a Ga DB backed by three N atoms near the interface of SiO2 with the polar faces of GaN (0.7 Å into the GaN from interface 1, the Ga face, (0001), of GaN against SiO2, total charge 0, reaction: among the atoms of Ga-H + NH3, a step that breaks Ga-H and N-H and forms Ga-N and H-H) was studied in r2SCAN (remark: one path at one site in one model; not checked against measurements), where its energy of the initial state relative to the neutral passivated site alone and NH3 in the gas equals -1.57 eV and its energy of the final state relative to the neutral passivated site alone and NH3 in the gas equals -0.35 eV.